DFT results

- Cd₃SSeTe [Imm2], (010) face, 8.8 Å thick film: PBE electron affinity 4.26 eV
- Ta₂ZrC₃ [Pmmn]: r²SCAN (remark: doubtful) density of states within about 0.4 eV of the Fermi level 0.268 states/eV per atom